Calculated properties

Task: estimate the HSE06-D3(BJ)//r2SCAN+rVV10 with a ωB97M-V cluster correction result for the etch step (*O)SiF3 + Cl2(g) → *OCl + SiClF3(g) (Cl2 breaking the last Si-O back bond; once the site has reacted with 1 HF) on OH-terminated α-quartz SiO$_{2}$(0001) (geminal silanols, 9.7 OH/nm²) (1.44 nm² slab model) (remark: r2SCAN+rVV10 missed its lab check on barriers; a lower path may exist).
Answer: barrier height ΔE‡ above the adsorbed pre-reaction complex 3.65 eV, ΔE‡ measured from the separated reactants 3.45 eV, reverse activation energy relative to the adsorbed products 2.29 eV and overall reaction barrier, taken as the greatest climb from any state to a later one on the energy profile including desorption 3.65 eV

Q: What does r2SCAN+rVV10 give for the etch step (*Si)3SiCl + HCl(g) → (*Si)2SiCl2 + *SiH (HCl breaking the Si-Si back bond) on Si(111) terminated with one Cl per outermost Si atom (A = 1.15 nm² per surface cell) (remark: this method missed its lab check on barriers; other bonds change too)?
A: The barrier height measured from the adsorbed state is 2.94 eV, the energy of the TS referenced to the separated reactants is 2.78 eV, the barrier height for the reverse reaction is 1.67 eV and the overall activation energy, taken as the largest climb from any state to a later one is 2.94 eV.